First-principles data

According to r²SCAN+rVV10, the band of the antisymmetric Hf-N stretch of N bonded to two C and Hf (mixed with the rock of CH3 bonded to N; symmetric N-C stretch of CH3 bonded to N; 2 modes per cell) at the reacting site after the step Ge-H* + Hf(NMe2)4 → Ge-Hf(NMe2)3* + HNMe2 on hydrogen-terminated germanium (111) with one hydrogen atom on every surface atom (1.2 nm² cell) (remark: not checked against measurements; the product may have lower forms) has an infrared band strength per cell for out-of-plane polarisation of 0.1 km/mol.

At the GGA-PBEsol level, the band of the antisymmetric Si-C stretch of CH3 bonded to Si (mixed with the rock of CH3 bonded to Si; 3 modes per cell) on trimethylsilylated α-cristobalite SiO2(101) (2.4 OSiMe3/nm², 2.4 OH/nm²) (1.6 nm² cell) (remark: not checked against measurements; one of several forms of this termination; less sure, as it couples to atoms that were held; rough, from few k-points) shows a total in-plane IR intensity per cell (both components added) of 58 km/mol.

According to GGA-PBEsol, the band of the symmetric Ru-F stretch of F bonded to three Ru (2 modes per cell) at the reacting site after the step WF5* → WF4* + F* (earlier: WF6 dissociates at its bond to F) on bare Ru(0001) surface (1.0 nm² cell) (remark: not checked against measurements; the product may have lower forms) has an infrared band strength per cell for out-of-plane polarisation of 8.0 km/mol.

At the GGA-PBEsol level, the band of the symmetric C-H stretch of CH3 bonded to C (2 modes per cell) at the reacting site after the step Ru(dmbd)(CO)3 → Ru(dmbd)(CO)2* + CO (dmbd = 2,3-dimethylbutadiene) on (0001) surface of β-Si3N4 bearing 6.0 NH2 and 6.0 NH per square nanometer (1.5 nm² cell) (remark: not checked against measurements; the product may have lower forms) shows an infrared band strength per cell for out-of-plane polarisation of 9.6 km/mol.

According to rev-vdW-DF2, the band of the Ge-B stretch of BH2 bonded to Ge and Si (mixed with the twist of BH2 bonded to Ge and Si; one mode per cell) at the reacting site after the step BH3(g) + H* → BH2* + H2(g) (at a surface Ge atom next to Si) on H-terminated Si(001)-(2×1) (2.4 nm² cell) (remark: not checked against measurements; the product may have lower forms) has an infrared band strength per cell for out-of-plane polarisation of 0.1 km/mol.

At the GGA-PBEsol level, the band of the torsion of OH bonded to Ga (one mode per cell) at the reacting site before the step O-ZrCl3* + H2O → O-ZrCl2(OH)* + HCl (earlier: ZrCl4 binds at O-H and loses Cl as HCl) on amorphous InGaZnO4 surface carrying 6.9 × 10¹⁴ OH/cm² (1.2 nm² cell) (remark: not checked against measurements; one small patch, and a learned potential made the glass; other bonds also changed, which the equation doesn't show; rough, from few k-points) shows a total in-plane IR intensity per cell (both components added) of 59 km/mol.

According to r²SCAN+rVV10, the band of the antisymmetric Si-O stretch of O bonded to C and Si (one mode per cell) at the reacting site after the step O-H* + SiPh(OMe)3 → O-SiPh(OMe)2* + MeOH on hydroxylated α-Al2O3(0001) (15.3 bridging OH/nm²) (1.4 nm² cell) (remark: not checked against measurements; the product may have lower forms) has an infrared band strength per cell for out-of-plane polarisation of 3.0 km/mol.

According to r²SCAN+rVV10, the band of the rock of CH3 bonded to Si (mixed with the antisymmetric Si-C stretch of CH3 bonded to Si; the 2nd highest in wavenumber of 3 such; 2 modes per cell) at the reacting site after the step SiMe3(NMe2) → SiMe3* + NMe2* on bare InAs(110) (1.6 nm² cell) (remark: not checked against measurements; the product may have lower forms) has an infrared band strength per cell for out-of-plane polarisation of 1.1 km/mol.

According to r²SCAN+rVV10, the band of the bend of OH bonded to Hf and two Zr (the lower in wavenumber of 2 such; one mode per cell) at the reacting site after the step O-H* + HfCl4 → O-HfCl3* + HCl on hydroxylated m-ZrO2(001) (7.5 μ-OH per nm²) (1.1 nm² cell) (remark: not checked against measurements; the product may have lower forms; less sure, as it couples to atoms that were held) has an infrared band strength per cell for out-of-plane polarisation of 0.0 km/mol.

At the rev-vdW-DF2 level, the band of the umbrella of CH3 bonded to Si (3 modes per cell) at the reacting site after the step SiHMe3 → SiMe3* + H* on bare Ir(111) surface (1.0 nm² cell) (remark: not checked against measurements; the product may have lower forms) shows an infrared band strength per cell for out-of-plane polarisation of 2.8 km/mol.

According to GGA-PBEsol, the band of the Si-O stretch of OH bonded to Si (the lower in wavenumber of 2 such; 10 modes per cell) at the reacting site before the step O-H* + HfCl4 → O-HfCl3* + HCl on 4H-SiC(0001) passivated with one OH group per surface silicon (1.0 nm² cell) (remark: not checked against measurements; an idealized termination) has an infrared band strength per cell for out-of-plane polarisation of 0.6 km/mol.

At the rev-vdW-DF2 level, the band of the W-O stretch of O bonded to Hf and three W (mixed with the Hf-O stretch of O bonded to Hf and three W; Hf-O stretch of O bonded to Hf and two W; the highest in wavenumber of 3 such; one mode per cell) at the reacting site after the step HfCl4 → HfCl3* + Cl* on W(110)-(2×1)-O with O in threefold hollows at half-monolayer coverage (1.1 nm² cell) (remark: not checked against measurements; the product may have lower forms) shows an infrared band strength per cell for out-of-plane polarisation of 0.2 km/mol.

At the r²SCAN+rVV10 level, the band of the Mo-O stretch of O bonded to Mo (one mode per cell) at the reacting site after the step MoOCl4 → MoOCl3* + Cl* on bare Cu(111) (0.9 nm² cell) (remark: not checked against measurements; the product may have lower forms) shows an infrared band strength per cell for out-of-plane polarisation of 34 km/mol.

According to GGA-PBEsol, the band of the skeletal bend at Mo bonded to Cl and three O (mixed with the skeletal bend at Ga bonded to three As and O; one mode per cell) at the reacting site after the step O-H* + MoO2Cl2 → O-MoO2Cl* + HCl on GaAs(110) with OH and H coadsorbed one per site on all first-layer Ga and As atoms respectively (1.4 nm² cell) (remark: not checked against measurements; the product may have lower forms; rough, from few k-points) has a total in-plane IR intensity per cell (both components added) of 27 km/mol.

At the GGA-PBEsol level, the band of the skeletal bend at B bonded to two F and Mo (the higher in wavenumber of 2 such; one mode per cell) at the reacting site before the step F* + BF2* → BF3 (earlier: BF3 dissociates at its bond to F) on bare Mo(110) surface (1.1 nm² cell) (remark: not checked against measurements) shows an infrared band strength per cell for out-of-plane polarisation of 7.9 km/mol.